{"compound": "Mo4S3Se2Te3", "space_group": "Cm", "system": "neutral missing molybdenum atom (VMo) (next to 2 S, 2 Se and 2 Te), 24 atoms/cell", "method": "rev-vdW-DF2", "mean outward shift of the defect site's first shell of neighbours [Å]": -0.018, "largest shift of a host atom [Å]": 0.422}
{"compound": "FeCoNi", "space_group": "Imm2", "method": "DFT (LDA)", "mean Fermi velocity [10⁵ m/s]": 2.257, "largest spin moment on one atom [μB]": 2.259}
{"compound": "(010) NiSi surface", "space_group": "Pmmn", "system": "film 4.9 angstroms in thickness", "method": "DFT-PBE", "surface energy [J/m²]": 1.64}
{"compound": "Cd2SnO4", "system": "film, in (010) orientation,, thickness ≈ 10 Å, Ge substituted for the outermost Cd", "method": "PBEsol+U", "ionization energy [eV]": 6.04}
{"compound": "(11-20) NiCuSb2 surface", "space_group": "P-3m1", "system": "film 6.1 angstroms in thickness", "method": "DFT-r2SCAN", "surface energy [J/m²]": 0.93}
{"compound": "Pb4S3Se", "space_group": "Pmmm", "method": "DFT-r2SCAN", "lattice constant a [Å]": 4.259, "lattice constant b [Å]": 6.032, "lattice constant c [Å]": 8.526}
{"compound": "AlBP2", "space_group": "Pmc21", "method": "SCAN", "hole mass (harmonic mean over directions) [m_e]": 0.400}
{"compound": "Cu4Zn", "space_group": "I4/m", "system": "(110) surface, 8.2 Å film", "method": "DFT-PBEsol", "remark": "doubtful: it includes the strain energy of another functional's geometry", "surface energy [J/m²]": 1.91}
{"compound": "Ge2Si", "space_group": "C2/m", "system": "aluminum atom occupying a germanium lattice site (AlGe) (next to 3 Ge and 1 Si), +0.5% equibiaxial strain in (001) ∥ cubic {311}, replacing 1 in every 24", "method": "DFT-PBEsol", "lattice constant a [Å]": 13.15, "lattice constant b [Å]": 3.986, "lattice constant c [Å]": 5.580, "mean distance from the doped site to its 4 nearest neighbours [Å]": 2.453, "change in volume per atom [%]": 0.053}
{"compound": "PtZnSn2", "space_group": "P-3m1", "system": "(10-10) surface, 11.4 Å film", "method": "DFT-PBE", "mean distance to the nearest neighbour [Å]": 2.668, "distance between the film's outermost nuclei [Å]": 9.791, "shortest distance between two atoms [Å]": 2.602}
{"compound": "MnCoPd2", "space_group": "Pmmm", "method": "MACE-MPA-0 (machine-learned potential)", "lowest optical phonon at the zone centre (negative if imaginary) [cm⁻¹]": 105.3}
{"compound": "TiNbO4", "space_group": "Cmmm", "method": "DFT-PBE", "remark": "doubtful: it includes the strain energy of another functional's geometry", "formation energy [eV per atom]": -2.75}
{"compound": "(100) AlSc4N5 surface", "space_group": "I4/m", "system": "film 3.5 angstroms in thickness", "method": "DFT-r2SCAN", "surface energy [J/m²]": 1.79}
{"compound": "(010) NbW2Mo surface", "space_group": "Imm2", "system": "film 6.8 angstroms in thickness", "method": "DFT-PBEsol", "theoretical band gap [eV]": 0.00}
{"compound": "AlGa3PAs2Sb", "space_group": "Cm", "method": "GFN1-xTB (tight binding)", "shear modulus (Hill average) [GPa]": 28.49, "Young's modulus (Hill average) [GPa]": 73.95, "highest zone-centre vibration of the computed cell [cm⁻¹]": 347.4, "energy of mixing from Ga4PAs2Sb and Al4PAs2Sb in the Cm structure [meV/atom]": -21.98}
{"compound": "(100) MgHg4Te5 surface", "space_group": "I-4m2", "system": "film 6.9 angstroms in thickness", "method": "DFT-PBEsol", "theoretical smallest direct gap [eV]": 0.763}